First-principles data

Formula  Space group  Method  Incompressibility [GPa]
Na2BiPO6  R-3  MACE-MPA-0 (machine-learned potential)  76